[G₀W₀@r2SCAN] SiC [Cmc21]: calculated least direct gap by G0W0 with spin-orbit coupling = 4.04 eV, calculated excess of the least direct gap over the band gap by G0W0 with spin-orbit coupling = 0.58 eV
[G₀W₀@r2SCAN (with r2SCAN's spin-orbit coupling added)] orthorhombic K₂HfSi₃O₉·H₂O [P2₁2₁2₁]: calculated least direct gap by G0W0 with spin-orbit coupling = 8.29 eV, calculated excess of the least direct gap over the band gap by G0W0 with spin-orbit coupling = 0.03 eV
[G₀W₀@r2SCAN (with r2SCAN's spin-orbit coupling added)] RbBa2TiO4F [I4/mcm]: calculated least direct gap by G0W0 with spin-orbit coupling = 6.17 eV, calculated excess of the least direct gap over the band gap by G0W0 with spin-orbit coupling = 0.08 eV
[G₀W₀@r2SCAN (with r2SCAN's spin-orbit coupling added)] CuPt-ordered GaAs₀.₅P₀.₅ [R3m]: calculated least direct gap by G0W0 with spin-orbit coupling = 1.95 eV, calculated excess of the least direct gap over the band gap by G0W0 with spin-orbit coupling = 0.00 eV
[G₀W₀@r2SCAN (with r2SCAN's spin-orbit coupling added)] tetragonal CdAs₂ (cadmium arsenide) [I4₁22]: calculated least direct gap by G0W0 with spin-orbit coupling = 1.54 eV, calculated excess of the least direct gap over the band gap by G0W0 with spin-orbit coupling = 0.60 eV
[G₀W₀@r2SCAN] Be2Si2C3 [I-4m2]: calculated least direct gap by G0W0 with spin-orbit coupling = 2.72 eV, calculated excess of the least direct gap over the band gap by G0W0 with spin-orbit coupling = 0.90 eV
[G₀W₀@r2SCAN (with r2SCAN's spin-orbit coupling added)] orthorhombic ZnBeTe₂ (zinc beryllium telluride) [Pna2₁]: calculated least direct gap by G0W0 with spin-orbit coupling = 2.94 eV, calculated excess of the least direct gap over the band gap by G0W0 with spin-orbit coupling = 0.00 eV
[G₀W₀@r2SCAN (with r2SCAN's spin-orbit coupling added)] Cs2W3Mo3Te3Se3 [P-6]: calculated least direct gap by G0W0 with spin-orbit coupling = 0.62 eV, calculated excess of the least direct gap over the band gap by G0W0 with spin-orbit coupling = 0.13 eV
[G₀W₀@r2SCAN] PO2 [R3m]: calculated least direct gap by G0W0 with spin-orbit coupling = 8.59 eV, calculated excess of the least direct gap over the band gap by G0W0 with spin-orbit coupling = 0.00 eV
[G₀W₀@r2SCAN (with r2SCAN's spin-orbit coupling added)] hexagonal As₂O₇Si [P6₃/m]: calculated least direct gap by G0W0 with spin-orbit coupling = 6.98 eV, calculated excess of the least direct gap over the band gap by G0W0 with spin-orbit coupling = 0.00 eV
[G₀W₀@r2SCAN (with r2SCAN's spin-orbit coupling added)] YAg3Te3 [P-31m]: calculated least direct gap by G0W0 with spin-orbit coupling = 1.63 eV, calculated excess of the least direct gap over the band gap by G0W0 with spin-orbit coupling = 0.00 eV
[G₀W₀@r2SCAN (with r2SCAN's spin-orbit coupling added)] hexagonal LuO₄P [P6₂22]: calculated least direct gap by G0W0 with spin-orbit coupling = 8.44 eV, calculated excess of the least direct gap over the band gap by G0W0 with spin-orbit coupling = 0.00 eV
[G₀W₀@r2SCAN (with r2SCAN's spin-orbit coupling added)] NbO2I [Cm]: calculated least direct gap by G0W0 with spin-orbit coupling = 2.99 eV, calculated excess of the least direct gap over the band gap by G0W0 with spin-orbit coupling = 0.43 eV
[G₀W₀@r2SCAN] hexagonal O₇P₂Si [P6₃/m]: calculated least direct gap by G0W0 with spin-orbit coupling = 10.07 eV, calculated excess of the least direct gap over the band gap by G0W0 with spin-orbit coupling = 0.00 eV
[G₀W₀@r2SCAN (with r2SCAN's spin-orbit coupling added)] cubic Mg₃BeTe₄ (magnesium beryllium telluride) [P-43m]: calculated least direct gap by G0W0 with spin-orbit coupling = 3.80 eV, calculated excess of the least direct gap over the band gap by G0W0 with spin-orbit coupling = 0.02 eV
[G₀W₀@r2SCAN (with r2SCAN's spin-orbit coupling added)] orthorhombic O₄SbTa [Pna2₁]: calculated least direct gap by G0W0 with spin-orbit coupling = 4.69 eV, calculated excess of the least direct gap over the band gap by G0W0 with spin-orbit coupling = 0.04 eV